Calculations on a free-standing 1.01 nm diameter [100] nanowire of cubic W in Im3̄m, no. 229 (16 atoms/cell, 300 K, I ∥ wire axis) with PBEsol + non-self-consistent spin-orbit coupling on rescaled r²SCAN geometries (remark: not checked against measurements) yield a G_ball (ΔEF = -0.2 eV) of 7.66 G₀, a G_ball (ΔEF = -0.1 eV) of 8.69 G₀, a G_ball (ΔEF = +0.1 eV) of 11.0 G₀ and a G_ball (ΔEF = +0.2 eV) of 13.4 G₀.